Computed values

When dicarbonyl(cyclopentadienyl)(ethyl)ruthenium adsorbed on a full inhibitor layer of (dimethylamino)trimethylsilane (bound by SiMe3(NMe2) + H* → SiC3H9* + C2H7N; 2.8 per nm²) on OH-terminated amorphous SiO2 (4.1 OH nm⁻²) (supercell area of 1.45 nm²) is calculated with optB88-vdW//r2SCAN+rVV10 (remark: not checked against measurements; one patch of a glass that a learned potential made; the slab has a lower form), the adsorption energy for molecular (undissociated) adsorption, negative if favorable is -0.84 eV.